Calculated properties

crystal & case & functional & remark & result \\
\hline
4-atom Sb nanocluster on a single-layer 1T-PtSe$_2$ nanosheet & most stable configuration found, no reaction with the surface & r2SCAN+rVV10 & this method missed its lab check; the intact adatom is only metastable & binding energy per atom against isolated adatoms (positive if bound) 1.79 eV; energy to detach one atom as an isolated adatom 2.95 eV \\
SiO$_2$(101)-supported Mg_6 (α-cristobalite phase, 2.4 –OSiMe3 and 2.4 –OH per nm² of surface) & most stable configuration found, no reaction with the surface & r2SCAN+rVV10 & this method missed its lab check; an atom lies within the surface; may include a change of the surface itself; includes the cost of raising sunken adatoms to the surface; rests on an intact structure that is metastable against reacting with the surface & binding energy per atom against isolated adatoms (positive if bound) 0.45 eV; energy to detach one atom as an isolated adatom 0.70 eV \\
Mo_2 cluster on OH/H-terminated Si(100)-(2×1) (one OH and one H per dimer, all OH on the same side of the dimer row) & minimum-energy geometry found, adsorbate–surface reaction allowed & rev-vdW-DF2 & the same calculation in r2SCAN+rVV10 missed its lab check; may include a change of the surface itself; an atom lies within the surface; the lowest form lies wholly beneath the top layer; it reacts with the surface, and a lower structure may well be missing & binding energy per atom against isolated adatoms (positive if bound) 0.28 eV; energy per atom relative to the bulk metal 2.15 eV; binding energy per atom against free atoms (positive if bound) 4.61 eV \\
a 4-atom Zn cluster on β-Si3N4(10-10) with 4.5 NH2 and 4.5 NH per nm² & lowest form found, unreacted with the surface & PBEsol & the same calculation in r2SCAN+rVV10 missed its lab check; may include a change of the surface itself & binding energy per atom against isolated adatoms (positive if bound) 0.49 eV; energy to detach one atom as an isolated adatom 1.11 eV; energy per atom relative to the bulk metal 0.98 eV; binding energy per atom against free atoms (positive if bound) 0.60 eV; energy to split into adsorbed clusters of 2 and 2 atoms 1.61 eV \\
adsorbed 2-atom W cluster on hydroxylated monoclinic-phase HfO$_2$(-111) carrying 2.3 terminal and 2.3 bridging OH per nm² & most stable configuration found, no reaction with the surface & r2SCAN+rVV10 & this method missed its lab check; rests on an intact structure that is metastable against reacting with the surface & binding energy per atom against isolated adatoms (positive if bound) 1.32 eV; energy to detach one atom as an isolated adatom 2.64 eV; energy per atom relative to the bulk metal 4.66 eV; binding energy per atom against free atoms (positive if bound) 3.69 eV \\
6-atom antimony nucleus on the clean RuAl(110) surface & most stable configuration found, no reaction with the surface & r2SCAN+rVV10 & this method missed its lab check; the program warned about an electronic state; the slab's magnetism may be an artefact & binding energy per atom against isolated adatoms (positive if bound) 0.05 eV; energy to detach one atom as an isolated adatom -0.01 eV; binding energy per atom against free atoms (positive if bound) 4.39 eV; energy to split into adsorbed clusters of 4 and 2 atoms 0.18 eV; energy to split into adsorbed clusters of 3 and 3 atoms 0.28 eV \\